First-principles data

According to r²SCAN+U shifted to the HSE06 gap, triclinic AgCrF₆ (space group P-1, No. 2) has a calculated onset above band gap of 0.11 eV, an onset of direct absorption at 10 per μm of 2.73 eV, a direct absorption at 589 nm of 0.00 per μm and an efficiency of an ideal solar cell 0.5 μm thick by direct absorption of 10.5 %.
At the HSE06 level, tetragonal Ni₁₁Ge₂Te₄ (space group P4mm, No. 99) shows a sizes of the largest moments within atomic spheres (Ni) of 0.76 μB.
At the r2SCAN level, La(OH)2I (space group P21/m) shows a mean Bader charge (La) of 2.20 e, a mean Bader charge (O) of -1.32 e, a mean Bader charge (H) of 0.57 e and a mean Bader charge (I) of -0.69 e.
At the r²SCAN+rVV10 shifted to the HSE06 gap level, monoclinic RbLuGeS₃ (space group P2₁/m, No. 11) shows a refractive index at 589 nm (at 15° from c) of 2.36, a refractive index at 589 nm (at 36° from a) of 2.65 and a refractive index at 589 nm (along b) of 3.24.
At the r²SCAN+SOC level, Ca3In2P4 (space group C2/c) shows a valence spin splitting of 0.00 meV, a valence spin splitting coefficient α of 0.00 eV Å, a conduction spin splitting of 0.00 meV and a conduction spin splitting coefficient α of 0.00 eV Å.
According to r2SCAN, tetragonal Sc₂MgSnC (space group P4/mmm, No. 123) has a nearest neighbours (Mg–C) of 2.19 Å, a nearest neighbours (Sc–C) of 2.27 Å and a nearest neighbours (Sc–Sn) of 3.15 Å.
At the r2SCAN level, cubic Sc₂NiAu (space group Fm-3m, No. 225) shows a nearest neighbours (Sc–Au) of 2.84 Å and a nearest neighbours (Sc–Ni) of 2.84 Å.
At the r2SCAN level, ScZr2As2 (space group P4/mbm) shows a states at the Fermi level of 0.42 per eV per atom.
According to r2SCAN, MgNiSn (space group F-43m) has a colour CIELAB (L*) of 77, a colour CIELAB (a*) of 4, a colour CIELAB (b*) of 12 and a colour CIELAB (C*) of 13.
According to r²SCAN+SOC, tetragonal ordered Zr₀.₅Ti₂.₅Co₂ (space group P4/mmm, No. 123) has a magnetic anisotropy constant of -0.045 MJ/m³, a magnetic anisotropy energy of -0.010 meV per magnetic atom and a spin magnetisation of 0.27 T.
At the r2SCAN level, orthorhombic CoRu (space group Pmma, No. 51) shows a wavelength (dip in reflectance) of 550 nm and a reflectance (dip in reflectance) of 69 %.
According to r2SCAN, hexagonal Mg₄Rh₂AlSi (space group P-6m2, No. 187) has a bulk modulus of 92 GPa.
According to r2SCAN, tetragonal PuPb₂ (space group I4₁/amd, No. 141) has an electrons per atom (filled shells, Pu 6d) of 2.3, a band centre from the Fermi level (filled shells, Pu 6d) of -2.88 eV, an electrons per atom (filled shells, Pu 5f) of 5.5, a band centre from the Fermi level (filled shells, Pu 5f) of -0.88 eV, an electrons per atom (filled shells, Pb 6s) of 1.5 and a band centre from the Fermi level (filled shells, Pb 6s) of -8.46 eV.
According to HSE06, monoclinic LiCr(CO₃)(SO₄) (space group P2₁, No. 4) has a sizes of the largest moments within atomic spheres (Cr) of 2.47 μB.
At the r²SCAN+SOC level, cubic KEuHgBi (space group F-43m, No. 216) shows a spin magnetisation of 0.64 T.
According to r²SCAN+U, FeGeSbO6 (space group P42nm) has a field gradient Vzz (Fe) of 2.75 ×10²¹ V/m², a field gradient's asymmetry (Fe) of 0.29, a field gradient Vzz (Ge) of -2.60 ×10²¹ V/m², a field gradient's asymmetry (Ge) of 0.34, a quadrupole coupling size (Ge) of 12.3 MHz and a highest NQR line (Ge) of 2.03 MHz.
According to r2SCAN, monoclinic MgMnCrS₄ (space group C2/c, No. 15) has an electron effective mass of 0.43 electron masses.
According to r²SCAN+U+rVV10, monoclinic Cu₅MnBr₁₂ (space group C2/m, No. 12) has a Curie Weiss temperature of -27 K.
According to r²SCAN+U, tetragonal Han blue (BaCuSi₄O₁₀) (space group P4/ncc, No. 130) has a mean Bader charge (Ba) of 1.69 e, a mean Bader charge (Cu) of 1.27 e, a mean Bader charge (Si) of 3.35 e and a mean Bader charge (O) of -1.64 e.
At the r2SCAN level, LaAl3Ge3 (space group R-3) (remark: metallic, and in good metals electrons carry most of the heat) shows a bulk over shear modulus of 1.52, a longitudinal sound speed of 5.20 km/s, a transverse sound speed of 3.08 km/s, a mean sound speed of 3.41 km/s, a Debye temperature of 354 K and a minimum lattice thermal conductivity of 0.77 W/(m K).
At the r2SCAN level, rhombohedral YScPTe (space group R3m, No. 160) shows an electrons per atom (filled shells, Y 4d) of 2.1, an electrons per atom (filled shells, Sc 3d) of 1.8, a band centre from the Fermi level (filled shells, Sc 3d) of -2.72 eV, an electrons per atom (filled shells, P 3p) of 4.0, a band centre from the Fermi level (filled shells, P 3p) of -3.21 eV and an electrons per atom (filled shells, Te 5s) of 1.7.
At the r²SCAN+rVV10 level, orthorhombic Sr₂RhPdBi₄ (space group Amm2, No. 38) shows a unscreened plasma energy of free electrons of 3.08 eV, a least unscreened plasma energy over polarisations of 1.89 eV, a lowest plasmon of 11.92 eV, a plasmonic quality −ε1/ε2 at 633 nm of 0.18, a sunlight absorbed by an opaque piece of 44 % and a daylight through a 10 nm film of 36 %.
At the r2SCAN level, monoclinic K₃VO₂S₂ (space group P2₁/c, No. 14) shows a distance to the next valence band of 0.00 eV.
According to r2SCAN, monoclinic Ti₈Bi₂Te (space group C2/m, No. 12) has a states at the Fermi level of 0.62 per eV per atom.